hydroxylated monoclinic ZrO$_{2}$ (-111) with a bridging OH density of 4.5 nm⁻², reaction O-AlMe(OiPr)* + H2O → O-Al(OH)(OiPr)* + CH4 (co-reactant's ligand exchange; following O-H* + AlMe2(OiPr) → O-AlMe(OiPr)* + CH4; the grafted Al is bonded to two O of the surface), slab area 1.33 nm² per cell by RPBE//r2SCAN+rVV10 (remark: not checked against measurements; includes a rearrangement of the surface) => initial-state adsorption energy ΔE$_{ads}$ (negative if energetically favourable) -0.66 eV
amorphous AlF$_{3}$, ligand transfer F* + TiCl4 → Cl* + TiFCl3, which hands Cl to a top Al atom (originally bonded to 5 F), 1.39 nm^2 surface supercell by r2SCAN+rVV10 (remark: not checked against measurements; one site of one small amorphous model) => initial-state adsorption energy E$_{ads}$ (negative values indicate binding) -0.82 eV, E$_{rxn}$, isolated reactants to isolated products 0.11 eV, reaction energy with products still adsorbed, relative to the separated reactants -1.01 eV, energy change on desorption of the gaseous product 1.13 eV
α-quartz SiO2(10-10) with 7.6 vicinal silanols per nm², etch step (*O)3Si(OH) + H2O(g) → (*O)2Si(OH)2 + *OH (H2O breaking the Si-O back bond), 1.31 nm² cell by r2SCAN+rVV10 (remark: not checked against measurements) => binding energy of the reactant to the surface (negative if bound) -0.66 eV, energy change on forming the product from the separated reactants 0.03 eV, reaction energy from separated reactants to product at the most favorable site found -0.13 eV
β-Si$_{3}$N$_{4}$(0001) surface with 6.0 NH$_{2}$/nm² and 6.0 NH/nm², reaction N-Ti(NH2)(NMe2)2* + NH3 → N-Ti(NH2)2(NMe2)* + HNMe2 (co-reactant's ligand exchange; following N-H* + Ti(NMe2)4 → N-Ti(NMe2)3* + HNMe2 and then N-Ti(NMe2)3* + NH3 → N-Ti(NH2)(NMe2)2* + HNMe2; the grafted Ti is bonded to one NH of the surface), slab area 1.50 nm² per cell by rev-vdW-DF2//r2SCAN+rVV10 (remark: not checked against measurements) => initial-state adsorption energy ΔE$_{ads}$ (negative if energetically favourable) -0.31 eV, E(separated products) − E(separated reactants) 0.30 eV, ΔE from infinitely separated reactants to infinitely separated products for the best of the sites tested 0.20 eV, relative energy of the adsorbed product state before desorption (separated reactants = 0) 0.31 eV, energy required to desorb the gaseous product -0.01 eV
bare germanium (001) wafer surface, 2×1 reconstructed, reaction Si3H8(g) → Si3H7* + H* (dissociative adsorption) at the two atoms of one dimer (bare Ge and bare Ge), periodic surface cell, 2.56 nm² by rev-vdW-DF2//r2SCAN+rVV10 (remark: not checked against measurements) => binding energy before reaction (negative if bound) -0.63 eV, E(product) − E(separated reactants) -1.53 eV
TiN(111) with a complete O layer at the next N layer's sites and H on 1/3 of the O, reaction O-H* + AlMe3 → O-AlMe2* + CH4 (first ligand exchange), periodic surface cell, 0.93 nm² by rev-vdW-DF2//r2SCAN+rVV10 (remark: not checked against measurements) => binding energy before reaction (negative if bound) -1.46 eV, energy of reaction between isolated reactants and isolated products -1.91 eV, E$_{rxn}$ at the most stable site found (separated products vs. separated reactants) -2.30 eV, energy change from separated reactants to products still adsorbed on the surface -2.05 eV, ΔE$_{des}$ of the gaseous product 0.14 eV
hydroxylated monoclinic HfO2(-111), with 2.3 terminal OH and 2.3 bridging OH per nm², reaction O-H* + Si3H8 → O-SiH2(SiH3)* + SiH4 (first ligand exchange), 1.31 nm² cell by HSE06-D3(BJ)//r2SCAN+rVV10 (remark: not checked against measurements) => initial-state adsorption energy ΔE$_{ads}$ (negative if energetically favourable) -1.05 eV, E(separated products) − E(separated reactants) -1.40 eV, relative energy of the adsorbed product state before desorption (separated reactants = 0) -1.95 eV, energy required to desorb the gaseous product 0.55 eV
H:3C-SiC(001) (2×1 reconstruction), reaction Al(CH3)3(g) + H* → Al(CH3)2* + CH4(g) (exchange with a surface group; the two bonds swap partners) at a surface Si atom, periodic surface cell, 1.52 nm² by r2SCAN+rVV10 (remark: not checked against measurements) => binding energy before reaction (negative if bound) -0.49 eV, energy of reaction between isolated reactants and isolated products -0.57 eV, energy change from separated reactants to products still adsorbed on the surface -0.73 eV, ΔE$_{des}$ of the gaseous product 0.16 eV
otherwise clean GaAs(110) surface, reaction AsH3(g) + Cl* → AsH2* + HCl(g) (exchange with a surface group; the molecule's H atom bonds to the surface group's Cl atom, and the rest of the molecule stays on the surface) at a surface Ga atom, H on an adjacent As, 1.35 nm² surface cell by rev-vdW-DF2//r2SCAN+rVV10 (remark: not checked against measurements) => binding energy before reaction (negative if bound) -0.68 eV, energy of reaction between isolated reactants and isolated products 0.80 eV, energy change from separated reactants to products still adsorbed on the surface 0.47 eV, ΔE$_{des}$ of the gaseous product 0.32 eV
GaF3(01-12) at its sixfold site, ligand transfer F* + SiHCl(CH3)2 → Cl* + SiHF(CH3)2, which hands Cl to a top Ga atom (originally bonded to 6 F), 2.01 nm² cell by HSE06-D3(BJ)//r2SCAN+rVV10 (remark: not checked against measurements) => initial-state adsorption energy E$_{ads}$ (negative values indicate binding) -1.10 eV, E$_{rxn}$, isolated reactants to isolated products -0.61 eV, reaction energy with products still adsorbed, relative to the separated reactants -1.82 eV, energy change on desorption of the gaseous product 1.21 eV
diamond(100)-(2×1):F, one F on each dimer atom, etch step (*C)2(*CF)CF + H(g) → (*C)(*CF)CHF + *C• (H• breaking the C-C back bond), 1.01 nm^2 surface supercell by HSE06-D3(BJ)//r2SCAN+rVV10 (remark: not checked against measurements) => initial-state adsorption energy E$_{ads}$ (negative values indicate binding) -0.02 eV, energy of the product relative to the separated reactants 1.44 eV
H-terminated Si(100)-(2×1) with one H per dimer atom, reaction Si-H* + SiH(NMe2)3 → Si-NMe2* + SiH2(NMe2)2 (ligand's swap with surface hydrogen), slab area 1.18 nm² per cell by r2SCAN+rVV10 (remark: not checked against measurements) => initial-state adsorption energy ΔE$_{ads}$ (negative if energetically favourable) -0.57 eV, E(separated products) − E(separated reactants) 0.14 eV, relative energy of the adsorbed product state before desorption (separated reactants = 0) -0.21 eV, energy required to desorb the gaseous product 0.36 eV
H-covered AlN(0001), reaction B(C2H5)3(g) + H* → B(C2H5)2* + C2H6(g) (exchange with a surface group; the molecule's C atom bonds to the surface group's H atom, and the rest of the molecule stays on the surface) at a surface Al atom, H on three of every four top atoms, 1.00 nm² cell by r2SCAN+rVV10 (remark: not checked against measurements) => initial-state adsorption energy ΔE$_{ads}$ (negative if energetically favourable) -1.03 eV, E(separated products) − E(separated reactants) -0.51 eV, relative energy of the adsorbed product state before desorption (separated reactants = 0) -0.69 eV, energy required to desorb the gaseous product 0.17 eV
bare Cu(110), reaction ZnEt2 → ZnEt* + Et* (dissociative adsorption), 1.08 nm² cell by rev-vdW-DF2//r2SCAN+rVV10 (remark: not checked against measurements) => binding energy before reaction (negative if bound) -1.38 eV, E(product) − E(separated reactants) -1.58 eV, reaction energy at the most stable site found, from separated reactants to product -1.69 eV
hydroxylated α-Al$_{2}$O$_{3}$(0001) with 15.3 bridging OH/nm², reaction CoCp(CO)2 → Co(C5H5)(CO)* + CO (neutral ligand's displacement), periodic surface cell, 1.37 nm² by rev-vdW-DF2//r2SCAN+rVV10 (remark: not checked against measurements) => binding energy before reaction (negative if bound) -0.70 eV, energy of reaction between isolated reactants and isolated products 1.16 eV, energy change from separated reactants to products still adsorbed on the surface 0.97 eV, ΔE$_{des}$ of the gaseous product 0.18 eV
ZnF2(110), ligand transfer F* + NbCl5 → Cl* + NbFCl4, which hands Cl to a top Zn atom (originally bonded to 5 F), 1.65 nm² cell by RPBE//r2SCAN+rVV10 (remark: not checked against measurements) => initial-state adsorption energy E$_{ads}$ (negative values indicate binding) 0.03 eV, reaction energy with products still adsorbed, relative to the separated reactants 0.12 eV, ΔE$_{r}$ between separated reactants and separated products, surface in its lowest-lying structure found -0.35 eV
GaN(0001) with θ(OH) = 0.75 and θ(H$_{2}$O) = 0.25 per top-layer Ga atom, reaction O-H* + WF6 → O-WF5* + HF (first ligand exchange), periodic surface cell, 1.05 nm² by rev-vdW-DF2//r2SCAN+rVV10 (remark: not checked against measurements; other bonds change too; the polar slab has an unscreened field) => binding energy before reaction (negative if bound) -1.34 eV, energy of reaction between isolated reactants and isolated products -0.58 eV, energy change from separated reactants to products still adsorbed on the surface -1.08 eV, ΔE$_{des}$ of the gaseous product 0.51 eV
amorphous AlOF, ligand transfer F* + SOCl2 → Cl* + SOFCl, which hands Cl to a top Al atom (originally bonded to 4 F and 2 O), 1.39 nm^2 surface supercell by RPBE//r2SCAN+rVV10 (remark: not checked against measurements; one site of one small amorphous model; the starting site has a lower form) => initial-state adsorption energy E$_{ads}$ (negative values indicate binding) 0.26 eV, E$_{rxn}$, isolated reactants to isolated products 0.45 eV, reaction energy with products still adsorbed, relative to the separated reactants 1.53 eV
clean GaP(110) surface, etch step COF2(g) → COF (on 1 P) + F (on 1 Ga) (COF2 breaking its C-F bond), 1.25 nm^2 surface supercell by ωB97M-V//r2SCAN+rVV10 (remark: not checked against measurements; the adsorbed state is a chemically bound adduct; the path starts from an adduct) => initial-state adsorption energy E$_{ads}$ (negative values indicate binding) -0.64 eV
(110)-oriented rutile TiO$_{2}$ with a bare surface, ligand transfer O* + Hacnac → O-H* + acnac* (acnac = 4-iminopent-2-en-2-olate), which hands acnac to a top Ti atom (originally bonded to 5 O), 1.15 nm^2 surface supercell by HSE06-D3(BJ)//r2SCAN+rVV10 (remark: not checked against measurements; sensitive to the slab's thickness) => initial-state adsorption energy E$_{ads}$ (negative values indicate binding) -2.13 eV, energy of the product relative to the separated reactants -1.87 eV
otherwise clean AlSb(110) surface, reaction AsH3(g) + CH3* → AsH2* + CH4(g) (exchange with a surface group; the molecule's H atom bonds to the surface group's C atom, and the rest of the molecule stays on the surface) at a surface Al atom, H on an adjacent Sb, 1.61 nm² surface cell by ωB97M-V//r2SCAN+rVV10 (remark: not checked against measurements) => binding energy before reaction (negative if bound) -0.91 eV, energy of reaction between isolated reactants and isolated products -0.75 eV, energy change from separated reactants to products still adsorbed on the surface -1.04 eV, ΔE$_{des}$ of the gaseous product 0.29 eV